First-principles data

amorphous InGaZnO4, Ga atom (bonded to 5 O; 3.87 Å from the defect) at an O vacancy (charge 0; the missing O was bonded to 1 In, 1 Ga and 1 Zn; nearest metals In at 1.6 Å, Ga at 1.7 Å, Zn at 2.2 Å, Zn at 3.0 Å and Ga at 3.6 Å); r2SCAN (remark: not checked against measurements; a learned potential made the glass; with the core hole its sign may differ); initial-state Ga 1s binding-energy shift (relative to its element's mean in the defect-free film) 0.46 eV; initial-state Ga 1s binding-energy shift (relative to the same atom without the defect) -0.01 eV
the reaction Al(acac)(CH3)2* → Al(CH3)2* + acac* on Al/Sc-terminated Al3Sc(111), acac: acetylacetonate; harmonic transition-state theory on RPBE//rev-vdW-DF2 (remark: an earlier saddle may be higher); log10 of the backward rate constant in s⁻¹ (300 °C, per site at unit coverages) 4.6; log10 of the reaction probability per collision from the gas (300 °C) -15.2
substitutional O at the Ti site 4.0 Å below the Al-terminated Al₃Ti(110) surface, O relaxes off the site; BEEF-vdW on rescaled rev-vdW-DF2 geometries (remark: the same calculation in rev-vdW-DF2 missed its lab check on pure metals); substitution energy (O taken from gaseous H2O minus H2, Ti returned to solid Ti) 1.52 eV
an isolated pair of neutral Rb and In atoms, lowest electronic state found; scalar-relativistic r2SCAN; highest occupied orbital energy (0.7 Å apart) -3.34 eV; highest occupied orbital energy (0.8 Å apart) -3.46 eV; highest occupied orbital energy (0.9 Å apart) -3.40 eV; highest occupied orbital energy (1 Å apart) -3.44 eV; highest occupied orbital energy (1.1 Å apart) -3.46 eV; highest occupied orbital energy (1.2 Å apart) -3.44 eV